Simulation summary

Task: estimate the DFT-LDA result for Au4Cu3Li (I4/mmm).
Answer: average DOS within approximately ±0.2 eV of the Fermi level 0.269 states/eV per atom

Task: estimate the HSEsol+SOC result for the Au-Ni compound Au₇Ni₂ (No. 162).
Answer: average DOS within approximately ±0.2 eV of the Fermi level 0.385 states/eV per atom

Task: estimate the r2SCAN meta-GGA result for the Nb-Pt compound NbPt (No. 221).
Answer: average DOS within approximately ±0.2 eV of the Fermi level 1.455 states/eV per atom, Fermi velocity averaged over the Fermi surface 4.560 10⁵ m/s and energy per atom referenced to the Pmma structure 386.4 meV/atom

Task: estimate the TM result for Cu₂CdSnSe₄ (copper cadmium tin selenide) (No. 25) (shear strain of +1.5% between the [001] and [010] directions).
Answer: average DOS within approximately ±0.2 eV of the Fermi level 0.076 states/eV per atom

Task: estimate the r2SCAN meta-GGA result for Au2AgSb (P4/mmm) (remark: doubtful).
Answer: average DOS within approximately ±0.2 eV of the Fermi level 0.352 states/eV per atom

Q: What does WC give for the Ni-Ag-In compound Ni₃AgIn₄ (No. 229) (shear strain of +2.25% between the [001] and [110] directions)?
A: The average DOS within approximately ±0.2 eV of the Fermi level is 0.375 states/eV per atom, the E(ε) − E(0) is 1.225 meV/atom and the tangential stress is 1.169 GPa.

Q: What does HSE06 hybrid DFT give for the Pt-Li compound PtLi₇ (No. 225) (+3% (001) biaxial strain, out-of-plane dimension fixed) (remark: doubtful: the k-mesh, or the interpolation on it, may be too coarse)?
A: The average DOS within approximately ±0.2 eV of the Fermi level is 0.263 states/eV per atom.

Task: estimate the WC result for Rh4CuAl5 (P4/mmm) (-1.2% biaxial strain in the (001) plane) (remark: doubtful).
Answer: average DOS within approximately ±0.2 eV of the Fermi level 0.229 states/eV per atom

Q: What does DFT (PBEsol) give for the Co-Pd compound Co₂Pd₃ (No. 12)?
A: The average DOS within approximately ±0.2 eV of the Fermi level is 1.047 states/eV per atom, the spin polarization near EF is -77.18 % and the largest single-site spin moment (m_max) is 1.986 Bohr magnetons.

Q: What does rMS-RPBEl give for PtTa2Te6 (P-1)?
A: The average DOS within approximately ±0.2 eV of the Fermi level is 0.445 states/eV per atom.

Q: What does mBEEF give for ZrRu5Si4 (P4/mmm)?
A: The average DOS within approximately ±0.2 eV of the Fermi level is 0.354 states/eV per atom.

Task: estimate the r2SCAN meta-GGA result for Zr₃O (zirconium oxide) (No. 182) (+1.5% (112̄0) biaxial strain).
Answer: average DOS within approximately ±0.2 eV of the Fermi level 0.653 states/eV per atom, E(ε) − E(0) 4.850 meV/atom and mean in-plane normal stress in the tension-positive convention 2.849 GPa

Task: estimate the TPSS result for CsRbAuBr4 (Pmmm).
Answer: average DOS within approximately ±0.2 eV of the Fermi level 0.455 states/eV per atom

Q: What does HSE06 hybrid DFT give for IrPd3 (Pm-3m)?
A: The average DOS within approximately ±0.2 eV of the Fermi level is 0.717 states/eV per atom.

Q: What does HSE03 give for the Ti-Pd compound Ti₃Pd₅ (No. 123) (+2.4% [100] uniaxial strain)?
A: The average DOS within approximately ±0.2 eV of the Fermi level is 0.521 states/eV per atom, the E(ε) − E(0) is 1.329 meV/atom and the longitudinal stress in uniaxial tension (+) or compression (−) is 1.149 GPa.

Q: What does DFT (PBEsol) give for LiHf₂Cl₆ (lithium hafnium chloride) (No. 162) (at 1.5 GPa)?
A: The average DOS within approximately ±0.2 eV of the Fermi level is 0.741 states/eV per atom.